Compound, System, Method, Remark, Result
substrate-free film of 4 cation layers cut parallel to (100) from crystalline TiO₂ of the α-PbO₂ structure type (Pbcn), "indexed with a = 4.5 Å, b = 5.5 Å, c = 4.9 Å, no adsorbates", HSE06 on r²SCAN+rVV10 geometries, this method missed its lab check; the k-mesh can miss a band edge, depth of the bulk valence band maximum below the average of the two surface vacuum levels 8.94 eV
a free-standing (110) film of 4 cation layers cut from rutile (P42/mnm) SnO2, "2×1 cell, with 2 × (O replaced by 2 F) on each face per 43 Å² cell", one-shot HSE06 on r²SCAN+rVV10 orbitals and geometries, not checked against measurements; the k-mesh can miss a band edge, ionization energy averaged over both surfaces 10.84 eV
"freestanding ZrO₂ membrane with (100) faces and 8 cation layers, derived from the tetragonal P42/nmc polymorph", "hkl in the 3.6 × 3.6 × 5.2 Å cell setting, 5 H₂O/37 Å² adsorbed on each face", one-shot HSE06 on r²SCAN+rVV10 orbitals and geometries, not checked against measurements; some molecules are loosely bound and turn easily; sensitive to the arrangement of H; the k-mesh can miss a band edge, ionization energy averaged over both surfaces 6.79 eV; Eea averaged over the two sides 0.93 eV; computed Eg (counting any surface states) 5.87 eV
suspended 8-cation-layer-thick membrane cut parallel to the (110) plane of polar orthorhombic HfO₂ (Pmn2_1), "indexed with a = 3.4 Å, b = 5.1 Å, c = 3.8 Å, no adsorbates", r²SCAN+rVV10, not checked against measurements; the k-mesh can miss a band edge, ionization energy averaged over both surfaces 6.86 eV; Eea averaged over the two sides 2.89 eV; computed Eg (counting any surface states) 3.97 eV
"slab model of the monoclinic Hf₀.₅Zr₀.₅O₂ (-111) surface (P21/c, free-standing, 5 cation layers)", "alternating Hf and Zr planes, 1 O per surface per 44 Å² cell replaced by 2 Cl each", r²SCAN+rVV10, not checked against measurements; the k-mesh can miss a band edge, ionization energy of the surface with the higher vacuum level 7.58 eV; ionization potential (IP) at the face with the lower vacuum level 7.55 eV; χ (face with higher E_vac) 3.73 eV; electron affinity χ at the face with the lower vacuum level 3.70 eV; computed Eg (counting any surface states) 3.85 eV
"substrate-free GeO₂ film (tetragonal rutile, P42/mnm) with (110) orientation and 4 layers of cations", no adsorbates, one-shot HSE06 on r²SCAN+rVV10 orbitals and geometries, not checked against measurements; the k-mesh can miss a band edge, ionization energy averaged over both surfaces 9.16 eV; Eea averaged over the two sides 5.78 eV; computed Eg (counting any surface states) 3.38 eV
free-standing (001) slab of polar orthorhombic (Pca21) HfO₂ with 6 cation layers, "polar axis c, 1×2 cell, with 2 × (OH⁻ added on the positive face and H⁺ added on the negative face), doped with 1 Ta for Hf and 1 N for O per 52 Å² cell, dopants in the middle layers", r²SCAN+rVV10, not checked against measurements; sensitive to the arrangement of H; the k-mesh can miss a band edge, ionization energy at the positive polar face 6.26 eV; E_vac − E_VBM at the negative polar surface 5.31 eV; depth of the conduction band minimum below the vacuum level of the positive polar face 2.66 eV; P− surface electron affinity 1.70 eV; computed Eg (counting any surface states) 3.60 eV
substrate-free alpha-Al₂O₃ film (R-3c corundum) with (11-20) orientation and 3 layers of cations, "indexed with a = 4.8 Å, b = 4.8 Å, c = 13.0 Å, no adsorbates", one-shot HSE06 on r²SCAN+rVV10 orbitals and geometries, this method missed its lab check; it may have no barrier to the lower form; only metastable; the k-mesh can miss a band edge, depth of the bulk valence band maximum below the average of the two surface vacuum levels 9.74 eV
unsupported 8-cation-layer slab model of the (110) surface of cubic fluorite CeO₂ (Fm-3m), no adsorbates, HSE06 on r²SCAN+rVV10 geometries, this method missed its lab check; the k-mesh can miss a band edge, depth of the bulk valence band maximum below the average of the two surface vacuum levels 6.12 eV
"slab model of the monoclinic HfO₂ (-111) surface (P21/c, free-standing, 6 cation layers)", "bare, doped with 1 Al for Hf and 1 F for O per 44 Å² cell, dopants in the middle layers", r²SCAN+rVV10, not checked against measurements; the k-mesh can miss a band edge, ionization energy of the surface with the higher vacuum level 6.87 eV; ionization potential (IP) at the face with the lower vacuum level 6.81 eV; χ (face with higher E_vac) 2.63 eV; electron affinity χ at the face with the lower vacuum level 2.56 eV; computed Eg (counting any surface states) 4.24 eV
"slab model of the monoclinic HfO₂ (-111) surface (P21/c, free-standing, 6 cation layers)", "2 substitutional Lu (Hf site, central layers) and 1 V_O per 44 Å² supercell, clean slab", one-shot HSE06 on r²SCAN+rVV10 orbitals and geometries, not checked against measurements; the k-mesh can miss a band edge; 4f levels left out, ionization energy of the surface with the higher vacuum level 7.60 eV; ionization potential (IP) at the face with the lower vacuum level 7.49 eV; χ (face with higher E_vac) 2.65 eV; electron affinity χ at the face with the lower vacuum level 2.54 eV; computed Eg (counting any surface states) 4.95 eV
free-standing (001) slab of polar orthorhombic (Pca21) HfO₂ with 6 cation layers, "polar along c, 1×2 in-plane supercell, 2 ion pairs adsorbed (OH⁻ on the positive side, H⁺ on the negative side), 2 substitutional dysprosium on hafnium sites and 1 oxygen vacancy per 52 Å² supercell, dopants in the cation plane nearest the negative polar surface", r²SCAN+rVV10, not checked against measurements; sensitive to the arrangement of H; the k-mesh can miss a band edge; 4f levels left out, ionization energy at the positive polar face 6.85 eV; E_vac − E_VBM at the negative polar surface 5.88 eV; depth of the conduction band minimum below the vacuum level of the positive polar face 2.87 eV; P− surface electron affinity 1.89 eV; computed Eg (counting any surface states) 3.99 eV
a free-standing (110) film of 5 cation layers cut from rock salt (Fm-3m) MgO, bare, r²SCAN+rVV10, the same calculation in HSE06 missed its lab check; the k-mesh can miss a band edge, depth of the bulk valence band maximum below the average of the two surface vacuum levels 6.14 eV
substrate-free alpha-Ga₂O₃ film (R-3c corundum) with (0001) orientation and 6 layers of cations, "hkl in the 5.0 × 5.0 × 13.4 Å cell setting, 1 H₂O/22 Å² adsorbed on each face", one-shot HSE06 on r²SCAN+rVV10 orbitals and geometries, this method missed its lab check; sensitive to the arrangement of H; the k-mesh can miss a band edge, depth of the bulk valence band maximum below the average of the two surface vacuum levels 8.79 eV
a free-standing (110) film of 8 cation layers cut from zinc blende (F-43m) AlN, "indexed on a 4.4 × 4.4 × 4.4 Å cell, bare", one-shot HSE06 on r²SCAN+rVV10 orbitals and geometries, not checked against measurements; the k-mesh can miss a band edge, ionization energy averaged over both surfaces 6.49 eV; Eea averaged over the two sides 2.52 eV; computed Eg (counting any surface states) 3.97 eV